DFT results

With PW6B95-D3(BJ)//ωB97X-D3(BJ), we obtain for the gas-phase protolysis Ta(N(CH3)2)5 + HCOOH → Ta(N(CH3)2)4(HCOO) + HN(CH3)2 (remark: the same calculation in ωB97M-V missed its lab check on transition metals' reaction enthalpies) a ΔH of reaction at 298 K of -96.5 kJ/mol.
Calculations on CH3CH2O adsorbed on a (0001) ruthenium surface already carrying 2.5 acetylacetonate groups per square nanometer (1.59 nm² cell, acac: acetylacetonate) with r²SCAN+rVV10//rev-vdW-DF2 (remark: the same calculation in rev-vdW-DF2 missed its lab check on clean surfaces; an adsorbed state may be short-lived; the clean surface's cell may differ in width) yield a coverage-induced change in adsorption energy from the clean surface (positive if weaker) of 0.49 eV.
With r²SCAN+rVV10, we obtain for the reaction O-H* + O-GaMe2* → (O)2GaMe* + CH4 (later ligand exchange; following O-H* + GaMe3 → O-GaMe2* + CH4; the grafted Ga is bonded to one O and one OH of the surface) on hydroxylated m-HfO2(-111) slab carrying 2.3 terminal OH and 2.3 bridging OH groups per square nanometre (1.31 nm² cell) (remark: this method missed its lab check on barriers) an Ea of 1.65 eV and a reverse barrier height measured from the adsorbed product state of 1.27 eV.
Calculations on a Ga–Ga defect pair (Ga_Si–Ga_Si) in 4H-SiC [P63mc] (4H polytype, charge -1, spin 1/2, on the hexagonal site of Si and the hexagonal site of Si, about Cs symmetry, nucleus: Ga with 4 C at 1.98 to 2.03 Å, part of the defect, 2.01 Å from the atom with the most spin, mean of 2 alike) with hybrid DFT (HSE06) yield a nuclear quadrupole coupling constant (NQCC) of gallium-69 of 27.5 MHz, an EFG asymmetry parameter η of 0.29, a Voronoi spin population of the atom of 0.029 electrons, a s-orbital spin population in the atom's PAW sphere of -0.005 electrons, a PAW-sphere p spin population of the atom of 0.030 electrons and a d-projected spin magnetization within the atom's PAW sphere of 0.016 electrons.